ScBr3 (R-3): calculated and measured properties

Density. Calculations give 3.914 g/cm³ with r2SCAN+D3(BJ), 3.86 g/cm³ with r2SCAN+D4 and 3.95 g/cm³ with r2SCAN+rVV10. Experiment gives 3.914 g/cm³, 3.91 g/cm³ (293 K) and 3.93 g/cm³ (FeCl3 type, 298 K).

Formation energy. Calculations give -2.029 eV/atom with rVV10, -1.954 eV/atom with r2SCAN+rVV10, -2.18 eV/atom with r2SCAN+D3(BJ) and -1.965 eV/atom with r2SCAN+D4. Experiment gives -751 kJ/mol, or -1.95 eV/atom (formation enthalpy, 298 K).

Lattice constant c. Calculations give 18.82 Å with r2SCAN+D3(BJ). Experiment gives 18.803 Å (BiI3 type) and 18.765 Å (FeCl3 type).

Cohesive energy. Calculations give 4.12 eV/atom with r2SCAN+rVV10. Measurements give 3.68 eV per atom (heats of formation).

Band gap. Calculations give 5.08 eV with DD-r2SCANH with spin-orbit coupling, 6.64 eV with evGW@r2SCAN, 5.22 eV with r2SCAN0, 4.41 eV with HSE06+D3, 5.74 eV with GW (G₀W₀@HSE06), 3.31 eV with r2SCAN+D3(BJ), 3.35 eV with r2SCAN+D4, 3.29 eV with SCAN+rVV10, 2.77 eV with DFT-LDA, 3.34 eV with r2SCAN meta-GGA, 3.16 eV with r2SCAN+SOC, 4.17 eV with HSE06 hybrid DFT, 5.41 eV with GW (G₀W₀@r2SCAN) and 2.91 eV with vdW-DF-cx. Experiment gives 3.5 eV (optical gap, p to d band edge, approximate, optical absorption).

Lattice constant a. Calculations give 6.668 Å with r2SCAN+D3(BJ). Experiment gives 6.656 Å (BiI3 type).